{"formula": "m-HfO2", "case": "interstitial Ir atom, charge +2, spin 1/2, about Ci symmetry, nucleus: Ir with 4 O at 2.01 to 2.03 Å and 2 Hf at 2.58 Å, part of the defect and with the most spin", "xc": "DD-PBE0 on HSE06 geometries", "remark": "transition-metal guests' couplings missed their lab check; the orbital term is left out, and may be large; the isotropic part lacks core polarization", "anisotropic ¹⁹³Ir hyperfine constant b (A∥ = a + 2b) [MHz]": 13.8}
{"formula": "acid hydrolysis of the Ge–Si bond in the SiGe cluster model GeH3-SiH3 by aqueous H3O⁺", "case": "extra explicit H2O: 3, etchant: 1 mol/L, pathway: direct, no adduct", "xc": "ωB97M-V/SMD//B3LYP-D4", "remark": "this method missed its lab check", "complexation free energy at 25 °C (reactant complex minus separated reactants) [kJ/mol]": 33.2, "ΔG(25 °C) for separated reactants → TS (Ge–Si cleavage with Ge–O formation and 2 H transfers) [kJ/mol]": 203.7, "G(product complex) − G(separated reactants) at 25 °C [kJ/mol]": 24.2}
{"formula": "amorphous SiBCN with 8% H (modelled as Si28B24N54C8H10)", "case": "reaction B-C + CH3OH → B-OCH3 + H-C of one molecule with one B-C bond, at one 1.64 Å bond picked for a low transition state, with the attacked B bonded to 1 N and 2 C, and the leaving C to 2 B and 2 Si at angles of 91°, 117° and 121° to the bond", "xc": "r²SCAN+rVV10", "remark": "the glass is a bond-switching model; this glass's gap and easiest reactions may be those of defects; the molecule splits at another bond first", "ZPE correction to the reaction energy (from the gas-phase molecule and pristine glass) [eV]": 0.13}
{"formula": "fluorinated wurtzite ZnO(0001) with 5.6 bridging F per nm²", "case": "etch step *ZnF + *O + HF(g) + H2O(g) → *ZnF-F + *O-H + H2O(g), where F is shared with Zn and Zn (HF splitting its H-F bond over ZnF and O, with H2O as the proton's relay), site containing one O initially bound to Zn atoms 1.94, 2.01, 2.04 and 2.05 Å away, 1.08 nm² slab cell", "xc": "r²SCAN+rVV10", "remark": "the polar slab has an unscreened field; the saddle covers only a later part of the step", "Zn-F distance at the transition state (a bond that the reaction forms) [Å]": 2.34, "transition-state O-H distance, shorter of the two bonds made [angstrom]": 1.29, "transition-state O-H distance, longer of the two bonds made [angstrom]": 1.39, "scissile F–H bond length in the transition structure [angstrom]": 1.02, "scissile O–H bond length in the transition structure [angstrom]": 1.14, "TS imaginary frequency (lower bound) [cm-1]": 359}